Within DFT-r2SCAN, Ti-site Nb at the energy barrier top for 1/3[-12-10] shear on (10-10) in Ti (P6_3/mmc, no. 194) (remark: this method probably overstates the magnetism) is found to have a μ(Nb) at the nearest site to the fault plane of 0.27 μ_B and a magnetic moment of the niobium atom at a site remote from the fault plane of 0.00 μ_B.